Computed values

H<sub>2</sub>O<sub>2</sub> on C-type (bixbyite) Y<sub>2</sub>O<sub>3</sub>(111) after fluorination to 3.1 bridging F per square nanometre, intact molecule, surface coverage 0.52 nm^-2
functional: HSE06-D3//r2SCAN+rVV10
remark: not checked against measurements; at best metastable, as a reacted form is lower in r2SCAN+rVV10
adsorption energy (negative if bound): -1.35 eV

atomic N adsorbed on bare tetragonal W2N(001), of the β-Mo2N type, coverage of 0.68 nm⁻²
functional: RPBE
remark: the same calculation in r2SCAN+rVV10 missed its lab check; the surface is metastable, as it has a lower form
adsorption energy (negative if bound): -5.61 eV
adsorption energy (against half a free N2 molecule): -0.54 eV

HCOOH on the Si(100)-(2×1):F surface, one F on every dimer atom, intact molecule, surface coverage 0.85 nm^-2
functional: r2SCAN+rVV10
remark: not checked against measurements; at best metastable, as a reacted form is lower in r2SCAN+rVV10
adsorption energy (negative if bound): -0.74 eV

adsorbed Al(C<sub>2</sub>H<sub>5</sub>)<sub>3</sub> on Al-terminated Al<sub>3</sub>Ti(110) carrying 10.0 pre-adsorbed Cl per nm², 1.4 nm² surface supercell
functional: r2SCAN+rVV10//rev-vdW-DF2
remark: the same calculation in rev-vdW-DF2 missed its lab check on clean surfaces; the surface itself rearranges; the layer has a lower arrangement that the search missed; may include a further rebuilding of the surface
adsorption energy (negative if bound): -0.80 eV

atomic N adsorbed on AlN(10-10), with one NH2 on each top Al and one H on each top N, coverage 1.08 per nm²
functional: r2SCAN+rVV10
remark: not checked against measurements; at best metastable, as a reacted form is lower in r2SCAN+rVV10
adsorption energy (negative if bound): -0.19 eV
adsorption energy (against half a free N2 molecule): 4.61 eV

WF<sub>6</sub> adsorbed on the silicon-terminated (112) face of tetragonal WSi<sub>2</sub> already covered with 18.5 tungsten atoms per square nanometer, 1.24 nm² surface supercell
functional: RPBE//rev-vdW-DF2
remark: the same calculation in rev-vdW-DF2 missed its lab check on clean surfaces; an adsorbed state may be short-lived; it may split as it lands; the layer is metastable
adsorption energy (negative if bound): -3.11 eV

H<sub>2</sub> adsorbed on the Ru(0001) surface precovered with 9.8 × 10^14 NH/cm², 1.02 nm² surface supercell
functional: optB88-vdW//rev-vdW-DF2
remark: the same calculation in rev-vdW-DF2 missed its lab check on clean surfaces
adsorption energy (negative if bound): -0.12 eV

adsorbed SiCl<sub>4</sub> on iPr-dad-precovered (0.6 nm⁻²) Ni/Si-terminated NiSi(111), 1.54 nm² cell, iPr-dad: 1,4-diisopropyl-1,4-diazabutadiene
functional: r2SCAN+rVV10//rev-vdW-DF2
remark: the same calculation in rev-vdW-DF2 missed its lab check on clean surfaces
adsorption energy (negative if bound): -0.52 eV

acetic acid adsorbed on bare Au(111), coverage 0.86 per nm², intact
functional: r2SCAN+rVV10
remark: this method missed its lab check; the real surface's reconstruction is left out
adsorption energy (negative if bound): -0.52 eV

H2O adsorbed on Mo(110) precovered with 1.8 CH2CHCHCH2 per nm², 1.12 nm² cell
functional: optB88-vdW//rev-vdW-DF2
remark: the same calculation in rev-vdW-DF2 missed its lab check on clean surfaces; the layer has a lower arrangement that the search missed
adsorption energy (negative if bound): -0.59 eV
change in adsorption energy from the clean surface (positive if weaker): 0.09 eV

SiCl4 adsorbed on Si-terminated MnP-type RhSi(011) (axes b < a < c) precovered with 12.6 Si per nm², 1.58 nm² cell
functional: r2SCAN+rVV10//rev-vdW-DF2
remark: the same calculation in rev-vdW-DF2 missed its lab check on clean surfaces; the search may have missed a lower arrangement of the layer
adsorption energy (negative if bound): -0.46 eV
change in adsorption energy from the clean surface (positive if weaker): 0.05 eV

octafluorocyclobutane adsorbed on bare β-Si3N4(0001), intact molecule, surface coverage 0.67 nm^-2
functional: rev-vdW-DF2//r2SCAN+rVV10
remark: not checked against measurements; the surface is metastable, as it has a lower form; at best metastable, as a reacted form is lower in r2SCAN+rVV10
adsorption energy (negative if bound): -0.43 eV

ClF<sub>3</sub> adsorbed on the hydroxylated bixbyite In<sub>2</sub>O<sub>3</sub> (111) surface (3.4 bridging OH nm⁻²), intact molecule, surface coverage 0.56 nm^-2
functional: RPBE-D3//r2SCAN+rVV10
remark: not checked against measurements; partly dissociated, with a bond stretched by over 18%; at best metastable, as a reacted form is lower in r2SCAN+rVV10
adsorption energy (negative if bound): -1.44 eV

AlCl adsorbate on D0₂₃-type ZrAl<sub>3</sub>(110), Al termination
functional: rev-vdW-DF2
remark: this method missed its lab check; some starts fell apart, so it may be short-lived
adsorption energy (negative if bound): -1.86 eV
formation energy (against Al(s), HCl(g) and H2(g)): -1.47 eV

AlHCl<sub>2</sub> on the Al-terminated (100) surface of NiAl
functional: rev-vdW-DF2
remark: this method missed its lab check
adsorption energy (negative if bound): -2.59 eV
formation energy (against Al(s), HCl(g) and H2(g)): -4.25 eV

SiF<sub>4</sub> adsorbed on the Ir(100) surface
functional: optB88-vdW//rev-vdW-DF2
remark: the same calculation in rev-vdW-DF2 missed its lab check
adsorption energy (negative if bound): -0.29 eV
formation energy (against HF(g), SiH4(g) and H2(g)): -5.65 eV

pyridine adsorbed on fluorinated hexagonal La2O3(0001), with 15.0 F per nm², intact molecule, surface coverage 0.83 nm^-2
functional: RPBE-D3//r2SCAN+rVV10
remark: not checked against measurements; one of several forms of this termination; the surface is metastable, as it has a lower form
adsorption energy (negative if bound): -0.91 eV

Si2Cl6 adsorbed on Si-terminated C54-TiSi2(111) precovered with 3.3 (Cp) per nm², 1.82 nm² surface supercell
functional: r2SCAN+rVV10//rev-vdW-DF2
remark: the same calculation in rev-vdW-DF2 missed its lab check on clean surfaces
adsorption energy (negative if bound): -0.58 eV

adsorbed Si<sub>2</sub>H<sub>6</sub> on Si-terminated Mo<sub>3</sub>Si(110) carrying 7.4 pre-adsorbed Br per nm², 1.35 nm² surface supercell
functional: r2SCAN+rVV10//rev-vdW-DF2
remark: the same calculation in rev-vdW-DF2 missed its lab check on clean surfaces
adsorption energy (negative if bound): -0.32 eV

(H3Si)3N adsorbed on pristine GaN(10-10), intact molecule, surface coverage 1.01 nm^-2
functional: RPBE-D3//r2SCAN+rVV10
remark: not checked against measurements; at best metastable, as a reacted form is lower in r2SCAN+rVV10
adsorption energy (negative if bound): -1.02 eV

pyridine adsorbed on bare NiO(100), coverage 0.73 per nm², intact
functional: r2SCAN+rVV10
remark: not checked against measurements; no Hubbard U
adsorption energy (negative if bound): -1.26 eV

CH<sub>4</sub> on Pt(111) precovered with 0.25 ML O in fcc sites, (2×2) cell, intact molecule, surface coverage 0.94 nm^-2
functional: rev-vdW-DF2
remark: not checked against measurements
adsorption energy (negative if bound): -0.20 eV

Sc(Me-amd)3 adsorbed on Al/Sc-terminated Al3Sc(111) precovered with 3.4 C2H5 per nm², 2.03 nm² cell, Me-amd: N,N'-dimethylacetamidinate
functional: optB88-vdW//rev-vdW-DF2
remark: the same calculation in rev-vdW-DF2 missed its lab check on clean surfaces
adsorption energy (negative if bound): -1.85 eV
change in adsorption energy from the clean surface (positive if weaker): 0.93 eV

Al(acac)(CH<sub>3</sub>)<sub>2</sub>(ads) on RuAl(110) terminated by a mixed Al/Ru layer, acac: acetylacetonate
functional: optB88-vdW//rev-vdW-DF2
remark: the same calculation in rev-vdW-DF2 missed its lab check
adsorption energy (negative if bound): -2.28 eV
formation energy (against Al(s), CH4(g), H2O(g) and H2(g)): 2.03 eV

atomic F adsorbate on Si-terminated TaSi<sub>2</sub>(10-12) with a preadsorbed F density of 19.6 per nm², 1.53 nm² surface supercell
functional: rev-vdW-DF2
remark: this method missed its lab check on clean surfaces; the surface itself rearranges; the layer rearranges into a lower form than its reference; the layer has a lower arrangement that the search missed; may include a further rebuilding of the surface
adsorption energy (negative if bound): -5.23 eV
change in adsorption energy from the clean surface (positive if weaker): -0.13 eV

CO on GaAs(100)-(2×2) terminated by As-S dimers, intact molecule, surface coverage 0.78 nm^-2
functional: HSE06-D3//r2SCAN+rVV10
remark: not checked against measurements; a bond of the surface opens
adsorption energy (negative if bound): -0.23 eV

SiCl<sub>3</sub>OCH<sub>3</sub> adsorbed at the Si-terminated ZrSi<sub>2</sub>(021) surface, indexed with c < a < b
functional: optB88-vdW//rev-vdW-DF2
remark: the same calculation in rev-vdW-DF2 missed its lab check; an adsorbed state has a lower form, perhaps behind a barrier
adsorption energy (negative if bound): -0.58 eV
formation energy (against CH4(g), H2O(g), SiH4(g), HCl(g) and H2(g)): -2.93 eV

CH<sub>3</sub> on θ-CuAl<sub>2</sub>(101), Al/Cu termination
functional: RPBE//rev-vdW-DF2
remark: the same calculation in rev-vdW-DF2 missed its lab check
adsorption energy (negative if bound): -1.79 eV
formation energy (against CH4(g) and H2(g)): 0.58 eV

adsorbed CO on Si-terminated NiSi<sub>2</sub>(111) carrying 15.6 pre-adsorbed Ni per nm², 1.15 nm² surface supercell
functional: rev-vdW-DF2
remark: this method missed its lab check on clean surfaces
adsorption energy (negative if bound): -1.65 eV
change in adsorption energy from the clean surface (positive if weaker): -1.39 eV

TaF<sub>4</sub> on Al-terminated Al<sub>3</sub>Ta(110) with 2.9 preadsorbed C<sub>2</sub>H<sub>5</sub> per nm², 1.4 nm² surface supercell
functional: optB88-vdW//rev-vdW-DF2
remark: the same calculation in rev-vdW-DF2 missed its lab check on clean surfaces
adsorption energy (negative if bound): -3.22 eV
change in adsorption energy from the clean surface (positive if weaker): -0.07 eV

atomic N adsorbed on TiN(111), with a full layer of F in the places of the next N, coverage 1.08 per nm²
functional: RPBE
remark: not checked against measurements; an idealized termination; a bond of the surface opens
adsorption energy (negative if bound): -5.53 eV
adsorption energy (against half a free N2 molecule): -0.47 eV

Co(CH2CHCH2)(CO)3 adsorbed on Co/Si-terminated CoSi(100) precovered with 5.1 CH3 per nm², 1.56 nm² cell
functional: RPBE//rev-vdW-DF2
remark: the same calculation in rev-vdW-DF2 missed its lab check on clean surfaces
adsorption energy (negative if bound): 0.89 eV